DFT results

According to diffusion Monte Carlo on cohesion (with LDA's fixed nodes), rock-salt calcium oxide in No. 225 has a cohesive energy by diffusion Monte Carlo of 5.49 eV per atom. As measured, it has a cohesive energy of 5.506 eV per atom (298.15 K, enthalpy of atomisation at 298 K).
According to diffusion Monte Carlo on cohesion (with LDA's fixed nodes), cubic potassium antimonide in No. 225 has a cohesive energy by diffusion Monte Carlo of 1.88 eV per atom.
According to diffusion Monte Carlo on cohesion (with LDA's fixed nodes), Li3BP2O8 in P-1 has a cohesive energy by diffusion Monte Carlo of 5.39 eV per atom.
According to diffusion Monte Carlo on cohesion (with LDA's fixed nodes), BaBe2Si2O7 in Pmn21 has a cohesive energy by diffusion Monte Carlo of 6.33 eV per atom.